Computed values

According to RPBE on r2SCAN geometries, Ge solute in diniobium nitride [P-31m] (Δμ_i ≤ 0 and vacancy E_f ≥ 0 as the only bounds on the rich limits, no limits from other compounds) (remark: the same calculation in r2SCAN missed its lab check) has an activation energy for Nb-vacancy-mediated diffusion at equilibrium under Nb-rich conditions, referenced to the most stable site of 5.41 eV and a Q (V_Nb mechanism, equilibrium, N-rich, from the most stable site) of 3.81 eV.